Calculated properties

Ca7LaZn2 (Amm2) / DFT (r2SCAN) / average distance from La to its 12 nearest neighbors 3.908 Å